Calculated properties

DD-PBE0 on HSE06 geometries gives the Au-Ga pair (Au_Si–Ga_Si) in diamond cubic Si in Fd-3m (charge 0, spin 1, about C3v symmetry, nucleus: Si with 3 Si at 2.34 to 2.36 Å and 1 Au at 2.42 Å, 2.42 Å from the atom with the most spin, mean of 3 alike) (remark: the ground state is unsure; the isotropic part lacks core polarization) an isotropic ²⁹Si hyperfine coupling a of -35.5 MHz and an axial ²⁹Si hyperfine coupling b (A∥ = a + 2b) of -13.7 MHz.
PBEsol on r²SCAN+rVV10 geometries predicts that an unsupported 8-cation-layer (110) slab cleaved from ferroelectric o-HfO2 (Pca21) (polar direction c, strained +3% along both in-plane directions, no surface passivation) (remark: not checked against measurements; it may have no barrier to the lower form; only metastable) has a surface energy (mean of both faces, relative to the equally strained crystal) of 1.53 J/m2, an energy relative to the bulk monoclinic (P21/c) phase without strain of 598.5 meV per cation and a magnitude of the difference between its faces' vacuum levels of 0.00 eV.
rev-vdW-DF2 predicts that CH3O on the (211) surface of rhodium precovered with 9.4 CO species per nm² (periodic surface cell of 1.07 square nanometres) has a shortest bond from adsorbate O to surface Rh of 2.04 Å, a C-H bond length within the adsorbate of 1.10 Å and a C-O bond length within the adsorbate of 1.44 Å.
r²SCAN ΔSCF on r²SCAN+rVV10 geometries gives an S atom (in a molecule with no bond to the surface; bonded to 2 C; accepting an H bond from O) of intact adsorbed Et2S on α-cristobalite SiO2(101) with 4.9 single silanols per nm² (coverage 0.61 per nm²) (remark: its lab check passed, but had no case like this) a core-level S 2p3/2 binding energy (from the vacuum level of the adsorbate-free surface, calibrated to one measured line) of 168.52 eV.
r²SCAN with half a core hole gives an O atom (neighbours Zn at 2.00 Å (which has 4 O), In at 2.13 Å (5 O), In at 2.19 Å (6 O), In at 2.20 Å (5 O)) in amorphous In-Zn-O with In:Zn = 1:2 (quenched structure 4, no defects, broadening of 1 eV, energy axis shifted so the ZnO peak matches experiment) (remark: not checked against measurements; a learned potential made the glass) a peak cross-section of the O K-edge absorption (1st of 3 peaks) of 1.17 Mb, a peak cross-section of the O K-edge absorption (2nd of 3 peaks) of 0.79 Mb and a peak cross-section of the O K-edge absorption (3rd of 3 peaks) of 0.81 Mb.
rev-vdW-DF2 predicts that SiFCH3 adsorbed on silicon-terminated ZrSi2(021) (lattice axes c < a < b) has a shortest bond from adsorbate Si to surface Si of 2.41 Å, a C-H bond length within the adsorbate of 1.10 Å, a C-Si bond length within the adsorbate of 1.88 Å and a Si-F bond length within the adsorbate of 1.64 Å.
r²SCAN+rVV10//rev-vdW-DF2 gives the CH3NC(CH3)NCH2 elimination step Cu(CH3NC(CH3)NCH2)* ⟶ Cu* + CH3NC(CH3)NCH2* on an η2-CuAl(001) slab with mixed Al/Cu termination (lattice axes b < c < a) (remark: the same calculation in rev-vdW-DF2 missed its lab check) an activation barrier from the adsorbed reactant of 0.92 eV.
r²SCAN on r²SCAN+rVV10 geometries predicts that an unsupported 8-cation-layer (011) slab cleaved from ferroelectric o-ZrO2 (Pca21) (polar direction c, strained -3% along both in-plane directions, no surface passivation) (remark: not checked against measurements) has an energy of the equally strained crystal that it was cut from relative to the bulk monoclinic (P21/c) phase without strain of 132.6 meV per cation.
r²SCAN+rVV10 predicts that B on Se's site in cristobalite-like GeSe2 in I-42d has a unpaired electrons (charge -1) of 0.0, a unpaired electrons (charge -2) of 1, a unpaired electrons (charge -3) of 0.0 and a local moment on the B atom (charge -2, in its PAW sphere) of 0.01 μB.
G0W0@ωB97X-D3(BJ)//ωB97X-D3(BJ) predicts that gaseous MoO2Cl2 (name: dichlorodioxomolybdenum) (remark: not checked against measurements) has a binding energy of occupied level 7 (counted from the highest, with levels of like energy grouped) of 15.1 eV, a binding energy of occupied level 8 (counted from the highest, with levels of like energy grouped) of 15.2 eV, a binding energy of occupied level 9 (counted from the highest, with levels of like energy grouped) of 15.5 eV, a binding energy of occupied level 10 (counted from the highest, with levels of like energy grouped) of 15.8 eV, a binding energy of occupied level 11 (counted from the highest, with levels of like energy grouped) of 25.5 eV and a binding energy of occupied level 12 (counted from the highest, with levels of like energy grouped) of 29.2 eV.
DFT (r2SCAN) predicts that Ti diffusion along the coincidence interface of Cu(111) with β-Si3N4(0001) (matched at 9:1 surface cells, rotated by 0°, Si3N4 strained by -0.3% and -0.3%) (remark: this method missed its lab check; an idealized interface; may depend on the cell's width) has an activation energy in the easiest direction minus the bulk's of -0.41 eV and an activation energy in the easiest direction minus the bulk's, plus the segregation energy of -1.26 eV.
DFT (r2SCAN) predicts that wurtzite GaN with Ca on 16.7% of the cation sites and Zr on 16.7% of the cation sites ((0001) film at 0% biaxial strain, one quasi-random Ga32Ca8Zr8N48 cell) (remark: not checked against measurements) has a static permittivity perpendicular to c (at fixed strain) of 11.64 and a static permittivity along c (at fixed strain) of 14.63.
RPBE//r²SCAN+rVV10 predicts that the reaction In(NMe3)* + 3 F* → In vacancy + InF3(NMe3)(g) at a top In atom (originally bonded to 6 F) on (01-12) InF3 surface (in-plane supercell area: 1.17 nm2) (remark: not checked against measurements; a state may be metastable) has a desorption energy of the etch product of 2.38 eV.
PBEsol ΔSCF on r²SCAN+rVV10 geometries predicts that a Cl atom (bonded to 3 Ru of the surface) of the adsorbed product of the step TaCl5 → TaCl4* + Cl* on clean Ru(0001) (adsorbate coverage of 0.99 per nm²) (remark: not checked against measurements; the product may have lower forms) has a core-level Cl 2p3/2 binding-energy shift (relative to Cl bonded to Ta in gaseous TaCl5, a mean over 5 such atoms, after adding the adsorbate-free surface's work function) of -1.82 eV.
DFT (r2SCAN) gives cubic ScAl3 in Pm-3m (L1_2 structure, uniaxial compression along [110], all other stress components relaxed) a strain energy (at 0.8% compressive strain) of 0.7 meV/atom, a strain energy (at 2% compressive strain) of 4.5 meV/atom, a strain energy (at 4% compressive strain) of 18.8 meV/atom, a strain energy (at 6% compressive strain) of 45.0 meV/atom, a strain energy (at 8% compressive strain) of 85.8 meV/atom and a strain energy (at 10% compressive strain) of 143.6 meV/atom.
PBEsol on r²SCAN geometries gives Nb on Ru's site in RuAl in Pm-3m (remark: not checked against measurements) a solution energy (against bulk Nb and bulk Ru) of 0.73 eV.
harmonic transition-state theory on optB88-vdW//rev-vdW-DF2 predicts that CH3C(CH)NH2(ads) → CH2C(CH)NH2(ads) + H(ads) on Al/Cu-terminated θ-CuAl2(101) (remark: the same calculation in rev-vdW-DF2 missed its lab check on barriers) has a log10 of the forward rate constant in s⁻¹ (200 °C) of 1.8, a log10 of the forward rate constant in s⁻¹ (300 °C) of 3.6 and a log10 of the forward rate constant in s⁻¹ (400 °C) of 4.9.
HSE06 ΔSCF on r²SCAN+rVV10 geometries gives a surface Al atom (bonded to 5 O, and to O of the adsorbate; 1.6 Å below the adsorbate-free surface's top heavy atom) beside intact adsorbed acetylacetone (enol) on hydroxylated α-Al2O3(1-102) (4.1 terminal OH/nm², 4.1 bridging OH/nm²) (adsorbate coverage of 0.82 per nm²) (remark: its calibration, in a metal, may not carry over; at best metastable, as a reacted form is lower) a core-level Al 2p3/2 binding energy (from the vacuum level of the adsorbate-free surface, calibrated to one measured line) of 79.02 eV.
DFT (r2SCAN) gives the Be-P pair (Be_Si–P_C) in 4H-SiC (4H polytype, charge -1, on the Si site with 4 C at 1.89 to 1.90 Å and the C site with 4 Si at 1.89 Å, atom: Be with 3 C at 1.85 to 1.86 Å and 1 P at 2.05 Å, part of the defect) a Bader charge of Be (ground state) of 1.61 e.
DFT (PBEsol) predicts that the band of the C-H stretch of CH2 bonded to C and N (the higher in wavenumber of 2 such; one mode per cell) at the reacting site before the step N-Hf(NH2)(NEtMe)2* + NH3 → N-Hf(NH2)2(NEtMe)* + HNEtMe (earlier: Hf(NEtMe)4 binds at N-H and loses NEtMe as HNEtMe, then NH3 replaces the grafted group's NEtMe with NH2, releasing HNEtMe) on β-Si3N4(0001) with NH2 and NH coverages of 6.0 and 6.0 nm⁻² (slab model with a cell area of 1.5 nm²) (remark: not checked against measurements) has an infrared intensity (per cell, field normal to the surface) of 4.6 km/mol.
binary-encounter-Bethe (BEB) theory on G0W0 levels//ωB97X-D3(BJ) predicts that gaseous SbCl2(OtBu) (name: (tert-butoxo)dichloroantimony) (remark: this method missed its lab check) has a peak total electron-impact ionization cross section of 24.3 Å².
r²SCAN+rVV10 predicts that a free-standing rutile (P42/mnm) TiO2(110) slab with 6 cation layers (p(2×1), clean surfaces, 1 Ge on Ti sites per 38 Å², dopants one cation layer below the surface) (remark: not checked against measurements) has a mean effective coordination number of Ge of 5.9, a mean bond length of Ge of 1.902 Å, a mean Bader charge of Ge of 2.56 e and a mean change in the bond vectors far from the dopants of 0.00 Å.
TASK on r²SCAN+rVV10 geometries gives 2H-MoTe2 (P63/mmc) with a substitutional Sb_Te density of 5.4×10²⁰ cm⁻³ (2.08% of the Te sublattice) (bulk layered structure, periodically repeated neutral impurities, r2SCAN+rVV10 lattice of the pure host, spin-orbit coupling not included) (remark: the same calculation in HSE06 missed its lab check) a computed change in the band gap (undoped host with as many holes in jellium) of 0.003 eV.
DFT (r2SCAN) gives Mn on Hf's site in HfZrO4 in P-1 (an ordered alloy) a unpaired electrons (charge +2) of 1, a unpaired electrons (charge +1) of 2, a unpaired electrons (charge 0) of 3, a unpaired electrons (charge -1) of 4, a unpaired electrons (charge -2) of 5 and a local moment on the Mn atom (charge +2, in its PAW sphere) of 2.58 μB.
DD-RSH-CAM predicts that vanadium on the Al site in tetragonal AlGaSb2 in P-4m2 (atomically ordered alloy) (remark: spin-orbit coupling matters here, and is left out; less sure for a partly filled d or f shell; this method missed its lab check) has a transition level above valence band (0/-1) of 0.51 eV and a transition level below conduction band (0/-1) of 0.65 eV.
DFT (r2SCAN) predicts that the F_Mo–F_Mo pair (both F atoms off-center) in cubic Mo in Im-3m (108-site supercell, 2.30 Å apart on lattice sites 3.15 Å apart, 2 shared host neighbours, one F beside 4 Mo, the other beside 5 Mo) has a displacement of F off the lattice site (the higher of its 2 distinct values) of 1.29 Å.
RPBE//rev-vdW-DF2 predicts that CH3 adsorbed on Si-terminated CoSi2(111) precovered with 3.4 (EtCp) per nm² (1.49 nm² cell) (remark: the same calculation in rev-vdW-DF2 missed its lab check on clean surfaces; the layer has a lower arrangement that the search missed; the clean surface's cell may differ in width) has a change in adsorption energy from the clean surface (positive if weaker) of 0.24 eV.
DFT (r2SCAN) predicts that an H atom (of a hydroxyl; nearest O at 0.967 and 2.42 Å; its O has Ga at 2.01 Å (which has 5 O), Ga at 2.11 Å (5 O), Zn at 2.19 Å (4 O)) at interstitial H (charge -1; as a hydroxyl; nearest metals Ga at 2.5 Å, Zn at 2.6 Å, Ga at 2.7 Å, Zn at 2.8 Å and Ga at 3.0 Å) in amorphous Ga-Zn-O with Ga:Zn = 5:1 (remark: such values missed their lab check, which had only other elements; a learned potential made the glass; metals trap two of the electrons) has a quadrupole coupling C_Q of ²H of 0.295 MHz and a field-gradient asymmetry η of 0.01.
ωB97M-V/C-PCM//B3LYP-D4 with no outer waters and a literature proton hydration energy predicts that the deprotonation of [Sn(C2H6O7P2)(H2O)3] in water to give [Sn(C2H6O7P2)(OH)(H2O)]⁻, H2O and H⁺ (ligand, in any protonation state: 1-hydroxyethane-1,1-diphosphonate) (remark: the same calculation in ωB97M-V/SMD missed its lab check) has a pKa at 25 °C of -0.8.
ωB97X-D3(BJ) predicts that an intermediate complex in the ligand exchange WHBr4 + BH3 → WH2Br3 + BH2Br in the gas phase (multiplicity 2, with the old bond retained and the new bond formed) has a W-Br distance (bond that the reaction breaks) of 2.65 Å, a W-Br Mayer bond order (bond that the reaction breaks) of 0.48, a B-H distance (bond that the reaction breaks) of 1.27 Å, a B-H Mayer bond order (bond that the reaction breaks) of 0.66, a W-H distance (bond that the reaction forms) of 1.95 Å and a W-H Mayer bond order (bond that the reaction forms) of 0.28.
DFT (PBEsol) predicts that tetragonal P42/nmc ZrO2 with Ba and W substituting 3.12% and 3.12% of the cations, respectively (unstressed, disorder represented by a single Zr30BaWO64 quasirandom cell) (remark: not checked against measurements) has a shortest edge of the pseudocubic cell of 5.094 Å, a middle edge of the pseudocubic cell of 5.104 Å and a longest edge of the pseudocubic cell of 5.234 Å.
rev-vdW-DF2 predicts that gaseous GaC8ClH19N, the monomer of Ga2(NEt2)2(tBu)2Cl2 (from the crystal, s.g. P-1, 1 f.u./primitive cell) has a lowest harmonic wavenumber of 21 cm-1.